Relaxed structures from a DFT study of a Si vacancy near the interface of Al2O3 on Si(001)

They can include metastable forms and reference structures, such as a clean host or a free molecule. Learned potentials proposed many of the starting structures, and made any amorphous part.

A periodic cell (Al54H4O93Si103, charge -1, net moment 1 μB), relaxed in r2SCAN:
254
Lattice="10.8885 0 0 0 10.8885 0 0.0498 0.3116 31.9149" pbc="T T T"
O 4.169 7.103 0.175
Si 8.444 2.572 0.519
Si 0.209 5.284 0.487
Si 6.086 10.258 0.549
Si 10.686 0.361 0.638
Si 2.555 3.197 0.575
Si 5.139 5.854 0.625
Si 3.1 8.237 0.703
Si 7.73 8.445 0.914
Si 6.906 1.308 1.788
Si 9.526 4.257 1.829
Si 1.4 6.95 1.756
Si 1.402 1.57 1.873
Si 9.489 9.648 1.903
Si 4.007 4.317 1.969
Si 4.329 9.65 2.029
Si 6.781 6.624 2.263
Si 5.517 2.866 3.063
Si 2.866 0.214 3.176
Si 10.878 2.919 3.207
Si 0.075 8.323 3.153
Si 8.212 0.148 3.337
Si 2.679 5.687 3.31
Si 5.507 8.23 3.455
Si 6.789 4.584 4.187
Si 4.171 1.601 4.548
Si 1.399 9.771 4.501
Si 9.54 1.608 4.604
Si 1.341 4.268 4.603
Si 9.593 7.028 4.556
Si 3.999 7.024 4.722
Si 6.865 9.676 4.699
Si 8.151 3.143 5.736
Si 0.032 0.22 5.907
Si 2.763 2.925 5.915
Si 5.449 5.622 5.885
Si 0.016 5.667 5.94
Si 5.487 0.231 5.95
Si 8.25 8.328 5.986
Si 2.68 8.45 5.979
Si 6.858 1.69 7.206
Si 1.402 1.555 7.285
Si 4.115 4.283 7.279
Si 9.524 4.314 7.268
Si 1.369 7.041 7.32
Si 6.826 6.969 7.284
Si 9.593 9.749 7.299
Si 4.109 9.759 7.314
Si 8.219 0.273 8.593
Si 5.472 2.95 8.641
Si 10.898 2.925 8.622
Si 2.772 5.663 8.638
Si 5.48 8.366 8.642
Si 2.741 0.203 8.678
Si 8.188 5.646 8.67
Si 0.023 8.394 8.684
Si 4.117 1.574 9.993
Si 9.562 1.571 10.04
Si 1.385 4.295 9.976
Si 6.837 4.283 10.031
Si 4.134 7 10.032
Si 9.541 7.04 10.017
Si 6.862 9.761 9.966
Si 1.385 9.729 10.061
Si 5.51 0.233 11.327
Si 2.734 2.911 11.341
Si 0.028 5.67 11.332
Si 10.905 0.195 11.436
Si 8.166 2.91 11.406
Si 5.527 5.664 11.411
Si 2.754 8.346 11.39
Si 8.193 8.395 11.39
Si 4.178 9.738 12.646
Si 4.157 4.224 12.668
Si 9.531 4.339 12.679
Si 6.821 1.53 12.809
Si 1.398 1.571 12.771
Si 1.374 6.978 12.75
Si 6.895 7.024 12.818
Si 9.515 9.73 12.822
Si 2.849 0.154 14.038
Si 10.833 2.983 14.029
Si 2.812 5.561 13.983
Si 10.875 8.319 14.142
Si 5.517 8.464 14.081
Si 5.443 2.904 14.155
Si 8.261 5.616 14.201
Si 8.137 0.186 14.251
Si 4.148 7.003 15.241
Si 1.437 4.222 15.339
Si 1.443 9.71 15.35
Si 9.492 1.688 15.497
Si 6.832 4.224 15.536
Si 4.093 1.512 15.559
Si 9.595 6.976 15.658
Si 6.758 9.717 15.703
Si 0.452 0.633 16.394
Si 2.142 2.317 16.566
Si 5.682 5.932 16.637
Si 2.677 8.166 16.606
Si 0.517 5.834 16.733
Si 7.971 8.125 17.004
Si 5.583 0.457 17.102
Si 7.963 2.736 17.052
O 1.564 7.052 17.129
O 6.843 6.94 17.268
O 6.962 1.399 17.514
H 0.131 0.347 17.823
H 4.892 5.394 17.763
O 3.602 8.715 17.8
O 2.149 2.377 18.231
O 0.448 5.056 18.171
O 8.527 8.764 18.37
O 8.335 3.326 18.486
O 5.187 0.386 18.743
Al 1.598 0.857 19.277
Al 0.989 3.634 19.264
O 1.479 10.033 19.27
Al 7.02 0.861 19.425
Al 3.742 8.239 19.455
O 8.778 0.578 19.606
O 5.434 7.573 19.632
O 0.326 2.035 19.713
O 2.429 4.652 19.67
O 5.341 4.695 19.833
Al 1.136 6.05 19.754
O 7.916 5.556 19.886
Al 8.647 9.585 19.936
O 2.245 7.466 19.99
Al 6.251 6.1 20.082
O 10.686 7.221 20.085
Al 7.698 3.726 20.18
O 6.597 2.285 20.323
O 6.914 10.12 20.304
Al 4.413 0.212 20.44
Al 0.855 8.78 20.353
O 2.865 1.052 20.519
O 0.12 4.723 20.511
Al 3.86 4.403 20.622
Al 9.828 1.532 20.661
Al 9.165 6.532 20.731
O 4.279 9.395 20.685
O 10.168 9.616 20.811
Al 6.017 8.695 20.968
O 8.105 8.046 21.083
O 9.101 3.07 21.206
O 4.117 2.998 21.668
O 6.139 6.56 21.822
O 5.265 0.701 21.92
Al 2.695 1.961 22.044
O 3.427 5.485 22.044
O 10.58 0.875 22.089
Al 5.855 2.478 22.098
O 6.953 4.015 22.072
O 1.371 9.183 22.122
O 1.481 3.254 22.228
Al 10.538 4.336 22.168
O 9.114 5.615 22.278
Al 10.612 9.973 22.536
O 6.213 9.101 22.728
Al 4.692 6.42 22.792
O 7.401 1.626 22.915
Al 8.209 8.374 22.886
Al 6.691 10.894 22.903
Al 8.353 3.083 23.003
Al 2.205 4.648 23.029
Al 7.247 5.522 23.13
O 0.746 5.597 23.063
O 10.002 8.251 23.192
O 8.361 10.152 23.236
O 2.06 0.969 23.333
O 3.995 7.91 23.263
Al 2.439 8.709 23.399
O 10.099 3.096 23.508
Al 0.316 1.648 23.655
O 5.364 2.719 24.003
O 5.505 5.514 24.024
Al 10.906 6.945 23.977
O 7.649 7.109 23.985
O 7.975 4.3 24.346
Al 4.986 9.159 24.26
O 10.696 10.77 24.283
O 3.002 4.009 24.438
O 5.801 10.786 24.512
O 1.484 7.805 24.594
O 3.243 9.797 24.578
Al 4.756 4.166 24.773
Al 9.073 10.436 24.854
Al 2.203 0.385 25.072
Al 5.13 1.385 25.094
O 1.021 1.936 25.411
O 10.257 6.102 25.375
O 3.484 1.496 25.592
Al 8.866 5.041 25.634
Al 7.351 7.642 25.674
O 5.649 8.237 25.652
O 8.516 9.005 25.713
Al 2.317 3.069 25.916
O 8.527 0.581 26.187
Al 1.958 8.318 26.26
O 1.489 10.118 26.419
O 4.512 4.351 26.545
O 1.827 4.846 26.505
O 7.699 6.063 26.476
O 5.863 1.968 26.612
O 9.876 4.223 26.878
Al 0.307 5.643 26.944
O 3.42 7.332 26.852
Al 7.352 1.332 27.218
Al 3.3 5.57 27.191
O 0.736 7.439 27.19
Al 5.132 8.052 27.442
Al 8.219 9.708 27.384
O 2.877 2.741 27.646
Al 4.722 2.825 27.73
O 7.203 8.256 27.664
Al 0.449 10.826 27.709
O 9.952 9.692 27.935
Al 9.702 2.943 28.026
O 7.984 2.617 28.194
Al 7.57 6.569 28.203
O 10.603 1.457 28.348
O 7.067 10.843 28.253
O 5.637 6.52 28.354
O 4.666 9.397 28.384
Al 10.624 8.098 28.496
O 9.355 6.926 28.606
O 0.526 5.304 28.775
O 4.481 1.312 28.922
Al 2.732 1.563 28.934
O 1.83 10.944 28.9
O 5.599 3.754 28.999
O 3.274 5.211 29.021
Al 5.466 10.686 29.173
O 7.95 5.178 29.293
Al 7.279 3.594 29.538
Al 5.004 5.362 29.506
Al 9.759 5.419 29.617
O 9.97 3.501 29.697
Al 1.766 4.479 29.696
O 0.65 8.547 29.834
O 1.652 2.658 29.911
Al 10.86 1.987 30.159
Al 1.491 9.906 30.328
O 5.843 10.687 30.882
O 0.446 0.342 31.018
O 7.567 3.118 31.144
O 5.579 5.514 31.116
O 10.289 6.056 31.136
O 2.727 9.559 31.436
H 3.528 2.915 31.484
H 8.176 8.264 31.473
O 1.633 4.658 31.572
O 9.778 1.872 31.798

A periodic cell (Al54H4O93Si103, charge -4), relaxed in r2SCAN:
254
Lattice="10.8885 0 0 0 10.8885 0 0.0498 0.3116 31.9149" pbc="T T T"
O 9.731 1.719 0.019
O 3.912 7.053 0.029
O 1.176 4.16 0.268
Si 5.11 6.004 0.519
Si 5.976 10.41 0.496
Si 8.316 2.592 0.632
Si 7.67 8.732 0.602
Si 10.88 5.279 0.743
Si 2.981 8.21 0.74
Si 10.662 0.446 0.754
Si 2.456 3.226 0.819
Si 6.968 6.805 1.746
Si 6.82 1.302 1.855
Si 1.313 6.947 1.883
Si 9.461 9.643 1.877
Si 1.408 1.528 2.044
Si 4.132 4.369 1.97
Si 4.321 9.613 2.005
Si 9.175 4.221 2.176
Si 5.624 2.916 3.169
Si 2.877 0.129 3.268
Si 8.215 0.118 3.349
Si 2.728 5.652 3.332
Si 5.667 8.167 3.269
Si 10.828 8.242 3.274
Si 10.821 2.883 3.354
Si 7.351 4.329 4.239
Si 9.398 6.765 4.528
Si 1.441 9.611 4.549
Si 4.232 1.561 4.57
Si 4.213 6.93 4.639
Si 9.615 1.437 4.716
Si 1.385 4.242 4.661
Si 6.92 9.576 4.69
Si 5.731 5.534 5.782
Si 2.833 2.877 5.948
Si 8.26 2.895 5.932
Si 0.15 0.086 5.98
Si 5.546 0.143 5.958
Si 0.038 5.656 5.967
Si 2.83 8.3 5.962
Si 8.344 8.264 6.006
Si 4.283 4.242 7.222
Si 1.483 1.496 7.33
Si 6.919 1.517 7.32
Si 9.632 4.229 7.33
Si 1.478 6.937 7.336
Si 6.919 6.919 7.309
Si 4.171 9.674 7.33
Si 9.664 9.658 7.355
Si 2.902 5.573 8.634
Si 2.821 0.133 8.709
Si 8.303 0.158 8.687
Si 0.103 2.859 8.69
Si 5.543 2.878 8.666
Si 8.272 5.579 8.698
Si 0.131 8.31 8.709
Si 5.549 8.289 8.672
Si 4.186 1.514 10.032
Si 1.5 4.229 10.008
Si 9.628 6.974 10.048
Si 6.932 9.662 10.026
Si 9.632 1.512 10.098
Si 6.907 4.223 10.057
Si 4.201 6.931 10.063
Si 1.453 9.674 10.098
Si 5.589 0.175 11.355
Si 2.804 2.842 11.386
Si 8.228 2.859 11.441
Si 0.121 5.611 11.351
Si 5.599 5.606 11.438
Si 2.818 8.281 11.414
Si 8.274 8.316 11.43
Si 0.092 0.146 11.478
Si 4.218 4.176 12.695
Si 9.601 4.296 12.697
Si 4.246 9.678 12.662
Si 1.462 1.524 12.829
Si 6.885 1.483 12.847
Si 1.436 6.929 12.789
Si 6.967 6.96 12.855
Si 9.577 9.684 12.854
Si 10.896 2.945 14.038
Si 2.87 5.514 13.995
Si 2.914 10.984 14.034
Si 5.583 8.411 14.084
Si 5.5 2.847 14.164
Si 8.336 5.578 14.209
Si 0.042 8.273 14.154
Si 8.201 0.161 14.283
Si 4.198 6.968 15.255
Si 1.486 4.191 15.357
Si 1.502 9.662 15.35
Si 4.13 1.469 15.548
Si 9.544 1.683 15.528
Si 6.887 4.195 15.516
Si 9.636 6.957 15.684
Si 6.801 9.689 15.707
Si 0.524 0.607 16.371
Si 2.182 2.281 16.514
Si 5.747 5.905 16.614
Si 2.711 8.124 16.592
Si 0.558 5.823 16.716
Si 5.625 0.435 17.04
Si 7.988 2.735 17.017
Si 7.991 8.101 17.015
O 1.624 7.01 17.209
O 6.874 6.906 17.351
O 6.989 1.396 17.521
H 4.955 5.341 17.729
H 0.192 0.298 17.807
O 3.596 8.736 17.798
O 2.2 2.388 18.206
O 0.423 5.067 18.189
O 8.515 8.75 18.414
O 8.296 3.339 18.479
O 5.224 0.383 18.722
Al 1.604 0.86 19.187
Al 1.075 3.633 19.175
O 1.5 10.031 19.32
Al 7.014 0.903 19.37
Al 3.702 8.293 19.448
O 8.779 0.617 19.603
O 2.505 4.691 19.573
O 5.404 7.627 19.627
O 0.352 2.065 19.669
Al 1.151 6.059 19.694
O 5.429 4.695 19.838
O 7.917 5.618 19.861
Al 8.64 9.652 19.924
Al 6.255 6.17 20.003
O 2.239 7.481 20.028
Al 7.625 3.779 20.112
O 10.682 7.216 20.094
O 6.581 2.297 20.32
Al 4.43 0.234 20.37
Al 0.847 8.782 20.362
O 6.912 10.19 20.351
O 2.88 1.067 20.463
Al 9.837 1.618 20.602
Al 3.898 4.432 20.553
O 0.289 4.685 20.558
Al 9.11 6.647 20.689
O 4.27 9.43 20.693
O 10.152 9.626 20.822
Al 6.004 8.742 20.958
O 8.061 8.11 21.093
O 9.066 3.146 21.158
O 4.117 3.041 21.62
O 6.108 6.593 21.786
O 5.202 0.744 21.912
O 10.586 0.943 22.044
Al 2.795 1.895 22.022
O 3.4 5.494 21.998
Al 5.838 2.506 22.051
O 6.921 4.053 22.064
Al 10.419 4.443 22.108
O 1.356 9.21 22.13
O 9.075 5.705 22.227
O 1.512 3.11 22.37
Al 10.625 10.044 22.52
Al 4.646 6.466 22.739
O 6.187 9.137 22.737
O 7.35 1.671 22.914
Al 8.19 8.443 22.888
Al 6.646 10.934 22.887
Al 8.313 3.122 22.963
Al 2.157 4.645 22.955
O 0.704 5.605 23.053
Al 7.207 5.578 23.089
O 9.976 8.302 23.193
O 2.159 0.896 23.319
O 3.959 7.957 23.261
O 8.326 10.216 23.255
O 10.059 3.188 23.435
Al 2.403 8.759 23.42
Al 0.423 1.836 23.487
O 5.269 2.738 23.968
O 5.465 5.574 23.992
Al 10.88 6.981 23.951
O 7.633 7.152 23.964
O 10.731 10.815 24.248
O 7.939 4.352 24.31
Al 4.957 9.184 24.267
O 2.96 4.14 24.423
O 5.705 10.835 24.488
O 1.437 7.838 24.588
Al 4.72 4.21 24.704
O 3.175 9.764 24.718
Al 9.108 10.498 24.842
Al 2.112 0.452 25.083
Al 5.053 1.43 25.091
O 1.021 2.073 25.274
O 10.226 6.152 25.365
Al 8.848 5.054 25.607
O 5.678 8.287 25.635
O 3.42 1.58 25.694
Al 7.372 7.681 25.654
O 8.515 9.061 25.702
Al 2.288 3.173 25.86
O 8.514 0.636 26.169
Al 1.955 8.448 26.216
O 4.449 4.343 26.48
O 7.7 6.099 26.45
O 1.407 10.235 26.453
O 5.847 2.029 26.566
O 1.808 4.927 26.552
O 9.843 4.218 26.83
O 3.427 7.443 26.755
Al 0.24 5.749 26.942
Al 3.357 5.708 27.069
Al 7.33 1.39 27.191
O 0.747 7.531 27.187
Al 5.15 8.114 27.409
Al 8.186 9.759 27.37
O 2.691 2.904 27.736
Al 4.689 2.867 27.69
O 7.214 8.283 27.667
Al 0.386 10.868 27.793
O 9.894 9.733 27.946
Al 9.641 2.984 28.04
O 7.923 2.659 28.204
O 5.604 6.539 28.236
Al 7.58 6.585 28.185
O 7.012 10.891 28.203
O 10.582 1.527 28.346
O 4.653 9.449 28.339
Al 10.594 8.146 28.497
O 9.393 6.9 28.567
O 0.476 5.261 28.709
O 4.384 1.363 28.764
O 3.274 5.289 28.84
Al 1.858 4.211 28.891
Al 2.656 1.567 28.983
O 5.56 3.788 28.954
O 1.777 10.954 28.963
Al 5.41 10.761 29.133
O 7.922 5.219 29.287
Al 4.956 5.416 29.43
Al 7.232 3.645 29.583
O 9.882 3.536 29.702
Al 9.767 5.42 29.696
O 1.594 2.726 29.895
O 0.537 8.63 29.864
Al 10.806 2.122 30.295
Al 1.355 9.975 30.437
O 5.65 10.938 30.828
O 5.508 5.586 31.012
O 0.365 0.467 31.064
H 8.187 8.822 31.1
O 7.537 3.163 31.178
O 10.17 5.964 31.276
H 3.234 2.99 31.546
O 2.563 9.613 31.545

A periodic cell (Al54H4O93Si103, charge -3, net moment 1 μB), relaxed in r2SCAN:
254
Lattice="10.8885 0 0 0 10.8885 0 0.0498 0.3116 31.9149" pbc="T T T"
O 3.966 7.065 0.061
Si 0.244 5.26 0.523
Si 5.121 5.974 0.529
Si 6.005 10.475 0.511
Si 8.403 2.613 0.568
Si 7.698 8.778 0.619
Si 10.694 0.41 0.712
Si 2.598 3.212 0.7
Si 3.028 8.236 0.74
Si 1.35 6.947 1.834
Si 6.921 6.878 1.773
Si 6.877 1.392 1.864
Si 9.467 4.287 1.869
Si 9.479 9.654 1.898
Si 1.429 1.574 1.958
Si 4.152 4.37 1.992
Si 4.34 9.651 2.01
Si 2.857 0.157 3.241
Si 5.65 2.982 3.222
Si 10.795 8.181 3.241
Si 8.213 0.144 3.349
Si 10.84 2.93 3.271
Si 2.721 5.662 3.319
Si 5.635 8.194 3.321
Si 7.139 4.482 4.5
Si 9.316 6.702 4.538
Si 1.379 9.632 4.514
Si 4.215 1.586 4.566
Si 1.368 4.255 4.639
Si 9.576 1.532 4.671
Si 4.152 6.959 4.664
Si 6.901 9.616 4.699
Si 0.081 0.128 5.941
Si 2.789 2.882 5.945
Si 5.56 5.563 5.933
Si 5.509 0.165 5.966
Si 8.204 2.941 5.963
Si 10.882 5.626 5.965
Si 8.273 8.247 6.005
Si 2.761 8.341 5.954
Si 1.43 1.501 7.317
Si 6.876 1.535 7.331
Si 4.161 4.243 7.3
Si 1.408 6.962 7.32
Si 4.122 9.694 7.328
Si 9.612 9.669 7.324
Si 9.59 4.235 7.36
Si 6.848 6.947 7.356
Si 2.77 0.148 8.705
Si 8.251 0.155 8.681
Si 0.059 2.857 8.698
Si 5.492 2.888 8.684
Si 2.796 5.596 8.667
Si 8.223 5.596 8.714
Si 0.073 8.333 8.698
Si 5.487 8.322 8.697
Si 4.138 1.519 10.038
Si 1.428 4.236 10.035
Si 6.883 9.68 10.042
Si 9.587 1.505 10.095
Si 6.861 4.231 10.066
Si 4.142 6.944 10.07
Si 9.583 6.991 10.052
Si 1.408 9.68 10.094
Si 5.539 0.186 11.37
Si 2.761 2.852 11.392
Si 8.187 2.86 11.442
Si 0.059 5.621 11.37
Si 5.549 5.615 11.441
Si 2.768 8.293 11.425
Si 8.226 8.328 11.439
Si 0.046 0.144 11.483
Si 4.175 4.182 12.701
Si 9.548 4.299 12.71
Si 4.198 9.687 12.674
Si 1.418 1.528 12.826
Si 1.389 6.937 12.795
Si 6.843 1.49 12.851
Si 6.92 6.968 12.859
Si 9.533 9.687 12.863
Si 10.853 2.951 14.048
Si 2.829 5.521 14.004
Si 2.869 10.993 14.049
Si 5.541 8.42 14.095
Si 5.46 2.86 14.171
Si 8.284 5.579 14.225
Si 10.887 8.279 14.17
Si 8.161 0.161 14.287
Si 4.161 6.972 15.259
Si 1.452 4.192 15.364
Si 1.459 9.671 15.366
Si 9.51 1.677 15.531
Si 6.841 4.197 15.536
Si 4.103 1.47 15.559
Si 9.602 6.949 15.693
Si 6.771 9.684 15.718
Si 0.483 0.61 16.395
Si 2.159 2.283 16.54
Si 5.7 5.907 16.635
Si 2.682 8.132 16.606
Si 0.529 5.816 16.738
Si 7.959 2.734 17.034
Si 7.968 8.097 17.027
Si 5.598 0.432 17.069
O 1.589 7.016 17.199
O 6.845 6.904 17.339
O 6.967 1.389 17.525
H 0.164 0.313 17.83
H 4.899 5.361 17.751
O 3.588 8.728 17.801
O 2.193 2.373 18.222
O 0.423 5.054 18.202
O 8.503 8.748 18.414
O 8.278 3.343 18.484
O 5.201 0.376 18.734
Al 1.605 0.857 19.232
Al 1.071 3.629 19.208
O 1.502 10.029 19.306
Al 7.012 0.893 19.39
Al 3.714 8.283 19.453
O 8.775 0.611 19.609
O 2.509 4.681 19.581
O 5.414 7.623 19.62
O 0.343 2.059 19.675
Al 1.157 6.053 19.719
O 5.437 4.691 19.836
O 7.922 5.617 19.865
Al 8.639 9.641 19.934
Al 6.261 6.167 20.015
O 2.244 7.477 20.021
Al 7.615 3.778 20.133
O 10.688 7.211 20.097
O 6.575 2.29 20.326
O 6.905 10.175 20.343
Al 4.429 0.22 20.399
Al 0.853 8.781 20.361
O 2.881 1.059 20.489
Al 9.832 1.609 20.616
Al 3.908 4.427 20.562
O 0.29 4.68 20.568
Al 9.119 6.638 20.701
O 4.272 9.414 20.706
O 10.161 9.625 20.816
Al 6.01 8.725 20.974
O 8.073 8.107 21.098
O 9.066 3.139 21.162
O 4.128 3.036 21.627
O 6.109 6.603 21.786
O 5.21 0.733 21.927
O 10.606 0.936 22.042
Al 2.804 1.899 22.045
O 3.408 5.493 21.997
Al 5.844 2.498 22.067
O 6.925 4.052 22.061
Al 10.436 4.434 22.128
O 1.371 9.215 22.123
O 9.087 5.694 22.233
O 1.514 3.107 22.368
Al 10.634 10.04 22.52
Al 4.652 6.461 22.748
O 6.203 9.135 22.746
O 7.364 1.665 22.909
Al 8.205 8.439 22.896
Al 6.658 10.929 22.903
Al 8.323 3.117 22.967
Al 2.174 4.635 22.964
O 0.721 5.598 23.056
Al 7.217 5.573 23.098
O 9.993 8.298 23.188
O 2.178 0.894 23.337
O 3.976 7.957 23.264
O 8.344 10.214 23.251
O 10.067 3.173 23.443
Al 2.423 8.768 23.414
Al 0.428 1.816 23.506
O 5.295 2.725 23.976
O 5.479 5.564 23.99
Al 10.9 6.979 23.951
O 7.645 7.146 23.964
O 10.739 10.823 24.245
O 7.948 4.343 24.308
Al 4.977 9.177 24.281
O 2.995 4.095 24.401
O 5.728 10.829 24.504
O 1.46 7.838 24.575
Al 4.742 4.198 24.711
O 3.201 9.761 24.723
Al 9.122 10.494 24.841
Al 2.144 0.455 25.1
Al 5.074 1.424 25.107
O 1.043 2.065 25.291
O 10.234 6.148 25.354
Al 8.863 5.046 25.601
O 5.699 8.281 25.648
O 3.445 1.579 25.727
Al 7.391 7.673 25.659
O 8.533 9.055 25.694
Al 2.302 3.186 25.872
O 8.54 0.625 26.176
Al 1.991 8.433 26.204
O 7.705 6.081 26.443
O 1.429 10.217 26.439
O 4.461 4.338 26.486
O 1.837 4.948 26.458
O 5.875 2.031 26.573
O 9.868 4.202 26.809
O 3.458 7.432 26.771
Al 0.28 5.724 26.909
Al 3.347 5.692 27.078
Al 7.353 1.382 27.193
O 0.788 7.507 27.164
Al 5.171 8.1 27.423
Al 8.214 9.75 27.368
Al 4.704 2.867 27.689
O 7.253 8.272 27.668
O 2.699 2.928 27.771
Al 0.412 10.837 27.778
O 9.923 9.706 27.942
Al 9.684 2.965 28.016
O 7.964 2.653 28.191
Al 7.611 6.571 28.175
O 7.043 10.885 28.21
O 10.603 1.492 28.349
O 5.648 6.537 28.259
O 4.691 9.432 28.369
O 9.444 6.858 28.5
Al 10.634 8.116 28.469
O 0.536 5.206 28.662
O 4.412 1.354 28.756
O 3.299 5.284 28.863
O 1.811 10.927 28.936
Al 2.683 1.543 28.962
O 5.591 3.784 28.951
Al 1.898 4.197 29.055
Al 5.443 10.759 29.141
O 7.966 5.213 29.291
Al 4.99 5.409 29.433
Al 7.268 3.636 29.556
Al 9.823 5.395 29.626
O 9.935 3.511 29.686
O 0.599 8.588 29.828
O 1.629 2.643 29.941
Al 10.82 2.042 30.243
Al 1.411 9.933 30.4
O 5.683 10.961 30.842
O 0.39 0.39 31.041
O 5.529 5.567 31.028
O 7.564 3.141 31.149
O 10.362 6.031 31.125
H 8.195 8.819 31.122
H 3.467 2.893 31.532
O 2.625 9.607 31.516
O 9.779 1.939 31.86
O 1.565 4.577 31.864
